We ran GGA-PBEsol on Zn incorporated on the Ga sublattice in Ga2Ti2O7 (P2_1/c, no. 14) (1 in every 8 substituted) (remark: doubtful) and found that its substitution energy is 2.91 eV.